Calculated properties

formula	space group	theory	result
SiO2	C2/m	DFT (r2SCAN)	Si 3p orbital occupancy per atom 0.9; barycentre of the filled part of the Si 3p band referenced to the valence band edge E_v -4.53 eV; O 2p orbital occupancy per atom 5.2; barycentre of the filled part of the O 2p band referenced to the valence band edge E_v -2.67 eV
Gd2RuPt	P4/mmm	DFT (r2SCAN)	Gd 5d orbital occupancy per atom 2.1; E_F-referenced center of mass of the occupied Gd 5d partial DOS -2.52 eV; Gd 4f orbital occupancy per atom 7.1; E_F-referenced center of mass of the occupied Gd 4f partial DOS -4.84 eV; Ru 4d orbital occupancy per atom 7.4; E_F-referenced center of mass of the occupied Ru 4d partial DOS -1.73 eV
C17H11MnN5S2	C2/c, No. 15	r2SCAN+rVV10	Mn 3d orbital occupancy per atom 5.2; barycentre of the filled part of the Mn 3d band referenced to the valence band edge E_v -2.10 eV; C 2p orbital occupancy per atom 2.5; barycentre of the filled part of the C 2p band referenced to the valence band edge E_v -5.80 eV; N 2p orbital occupancy per atom 3.6; barycentre of the filled part of the N 2p band referenced to the valence band edge E_v -4.97 eV
Ir2Pd3	R-3m	DFT (r2SCAN)	Ir 5d orbital occupancy per atom 7.8; E_F-referenced center of mass of the occupied Ir 5d partial DOS -3.84 eV; Pd 4d orbital occupancy per atom 9.2; E_F-referenced center of mass of the occupied Pd 4d partial DOS -2.78 eV
Y6C3Te2	C2/m, No. 12	DFT (r2SCAN)	Y 4d orbital occupancy per atom 1.9; C 2p orbital occupancy per atom 3.4; E_F-referenced center of mass of the occupied C 2p partial DOS -2.03 eV; Te 5s orbital occupancy per atom 1.6; E_F-referenced center of mass of the occupied Te 5s partial DOS -12.11 eV; Te 5p orbital occupancy per atom 4.6
C14H17ClN2OS2	P-1, No. 2	r2SCAN+rVV10	N 2p orbital occupancy per atom 3.3; barycentre of the filled part of the N 2p band referenced to the valence band edge E_v -5.83 eV; S 3p orbital occupancy per atom 4.1; barycentre of the filled part of the S 3p band referenced to the valence band edge E_v -2.31 eV; Cl 3p orbital occupancy per atom 5.1; barycentre of the filled part of the Cl 3p band referenced to the valence band edge E_v -3.45 eV
Ag2PdBr8	C2/m, No. 12	r2SCAN+rVV10	Ag 4d orbital occupancy per atom 9.8; barycentre of the filled part of the Ag 4d band referenced to the valence band edge E_v -2.74 eV; Pd 4d orbital occupancy per atom 8.5; barycentre of the filled part of the Pd 4d band referenced to the valence band edge E_v -4.01 eV; Br 4p orbital occupancy per atom 5.2; barycentre of the filled part of the Br 4p band referenced to the valence band edge E_v -2.21 eV
Mn2FeV3(PO4)6	P1, No. 1	r2SCAN+U	Mn 3d orbital occupancy per atom 5.1; barycentre of the filled part of the Mn 3d band referenced to the valence band edge E_v -3.09 eV; Fe 3d orbital occupancy per atom 5.6; barycentre of the filled part of the Fe 3d band referenced to the valence band edge E_v -7.12 eV; V 3d orbital occupancy per atom 2.9; barycentre of the filled part of the V 3d band referenced to the valence band edge E_v -3.75 eV
HfSbTe	Immm	r2SCAN+rVV10	Te 5s orbital occupancy per atom 1.7; E_F-referenced center of mass of the occupied Te 5s partial DOS -11.50 eV; Te 5p orbital occupancy per atom 4.3; E_F-referenced center of mass of the occupied Te 5p partial DOS -3.13 eV
La3AsS2	Immm	r2SCAN+rVV10	La 5d orbital occupancy per atom 2.0; La 4f orbital occupancy per atom 0.2; E_F-referenced center of mass of the occupied La 4f partial DOS -2.43 eV; As 4s orbital occupancy per atom 1.4; E_F-referenced center of mass of the occupied As 4s partial DOS -10.64 eV; As 4p orbital occupancy per atom 3.7
Y3Fe6Co2Ni	R-3m	DFT (r2SCAN)	Y 4d orbital occupancy per atom 2.4; E_F-referenced center of mass of the occupied Y 4d partial DOS -2.29 eV; Fe 3d orbital occupancy per atom 6.7; E_F-referenced center of mass of the occupied Fe 3d partial DOS -2.79 eV; Co 3d orbital occupancy per atom 7.8; E_F-referenced center of mass of the occupied Co 3d partial DOS -2.76 eV
BrF4·2HF	Pc, No. 7	r2SCAN+rVV10	H 1s orbital occupancy per atom 0.3; barycentre of the filled part of the H 1s band referenced to the valence band edge E_v -6.45 eV; Br 4p orbital occupancy per atom 2.7; barycentre of the filled part of the Br 4p band referenced to the valence band edge E_v -5.44 eV; F 2p orbital occupancy per atom 5.4; barycentre of the filled part of the F 2p band referenced to the valence band edge E_v -2.98 eV
Ni7GeSb2P2	I4/mmm, No. 139	DFT (r2SCAN)	Sb 5s orbital occupancy per atom 1.8; E_F-referenced center of mass of the occupied Sb 5s partial DOS -9.63 eV; Sb 5p orbital occupancy per atom 3.3; E_F-referenced center of mass of the occupied Sb 5p partial DOS -3.84 eV; P 3p orbital occupancy per atom 3.7; E_F-referenced center of mass of the occupied P 3p partial DOS -4.33 eV
Sr2Co2O5	P4/mmm, No. 123	r2SCAN+U	Co 3d orbital occupancy per atom 6.9; barycentre of the filled part of the Co 3d band referenced to the valence band edge E_v -4.48 eV; O 2p orbital occupancy per atom 5.2; barycentre of the filled part of the O 2p band referenced to the valence band edge E_v -2.58 eV
GdYb2VO6	C2/m, No. 12	r2SCAN+U	Gd 5d orbital occupancy per atom 1.3; E_F-referenced center of mass of the occupied Gd 5d partial DOS -5.01 eV; Gd 4f orbital occupancy per atom 7.1; E_F-referenced center of mass of the occupied Gd 4f partial DOS -4.10 eV; Yb 5d orbital occupancy per atom 1.0; E_F-referenced center of mass of the occupied Yb 5d partial DOS -4.87 eV
Y2GaSn	P21/m	DFT (r2SCAN)	Y 4d orbital occupancy per atom 2.0; E_F-referenced center of mass of the occupied Y 4d partial DOS -1.70 eV; Ga 4s orbital occupancy per atom 1.2; E_F-referenced center of mass of the occupied Ga 4s partial DOS -6.23 eV; Ga 4p orbital occupancy per atom 2.4; E_F-referenced center of mass of the occupied Ga 4p partial DOS -2.03 eV
Tl2Mn2O7	Fd-3m	r2SCAN+U	Tl 6s orbital occupancy per atom 0.8; barycentre of the filled part of the Tl 6s band referenced to the valence band edge E_v -5.85 eV; Tl 6p orbital occupancy per atom 0.7; barycentre of the filled part of the Tl 6p band referenced to the valence band edge E_v -3.63 eV; Mn 3d orbital occupancy per atom 4.7; barycentre of the filled part of the Mn 3d band referenced to the valence band edge E_v -3.87 eV
Tb3Si2O6Cl5	C2/m, No. 12	DFT (r2SCAN)	Cl 3p orbital occupancy per atom 5.5; barycentre of the filled part of the Cl 3p band referenced to the valence band edge E_v -1.15 eV
Sr2ScZn3Sn4	P-4m2, No. 115	DFT (r2SCAN)	Sc 3d orbital occupancy per atom 1.9; E_F-referenced center of mass of the occupied Sc 3d partial DOS -1.76 eV; Zn 3d orbital occupancy per atom 10; E_F-referenced center of mass of the occupied Zn 3d partial DOS -7.90 eV; Sn 5s orbital occupancy per atom 1.7; E_F-referenced center of mass of the occupied Sn 5s partial DOS -7.62 eV
Ba3LaNb3O12	R3m, No. 160	DFT (r2SCAN)	Nb 4d orbital occupancy per atom 2.6; barycentre of the filled part of the Nb 4d band referenced to the valence band edge E_v -3.26 eV; O 2p orbital occupancy per atom 5.0; barycentre of the filled part of the O 2p band referenced to the valence band edge E_v -1.85 eV
Tc2Al	I4/mmm, No. 139	DFT (r2SCAN)	Tc 4d orbital occupancy per atom 6.2; E_F-referenced center of mass of the occupied Tc 4d partial DOS -2.84 eV; Al 3p orbital occupancy per atom 2.2; E_F-referenced center of mass of the occupied Al 3p partial DOS -3.89 eV
lead diselenite (PbSe2O5)	P21/c, No. 14	DFT (r2SCAN)	Pb 6s orbital occupancy per atom 1.9; barycentre of the filled part of the Pb 6s band referenced to the valence band edge E_v -5.29 eV; Pb 6p orbital occupancy per atom 0.9; barycentre of the filled part of the Pb 6p band referenced to the valence band edge E_v -3.28 eV; Se 4p orbital occupancy per atom 2.1; barycentre of the filled part of the Se 4p band referenced to the valence band edge E_v -4.93 eV
Hf4GaSb	P4/mcc, No. 124	DFT (r2SCAN)	Sb 5s orbital occupancy per atom 1.4; E_F-referenced center of mass of the occupied Sb 5s partial DOS -10.79 eV; Sb 5p orbital occupancy per atom 3.5; E_F-referenced center of mass of the occupied Sb 5p partial DOS -4.42 eV
Sr2PtGa3	P63/mmc, No. 194	DFT (r2SCAN)	Pt 5d orbital occupancy per atom 9.0; E_F-referenced center of mass of the occupied Pt 5d partial DOS -3.48 eV; Ga 4s orbital occupancy per atom 1.3; E_F-referenced center of mass of the occupied Ga 4s partial DOS -6.19 eV; Ga 4p orbital occupancy per atom 2.5; E_F-referenced center of mass of the occupied Ga 4p partial DOS -2.65 eV